DFT results

Task: estimate the PBEsol result for ZrTiPd2Sn2 in P-4m2.
Answer: energy of mixing from TiPdSn and ZrPdSn in the F-43m structure 12.63 meV/atom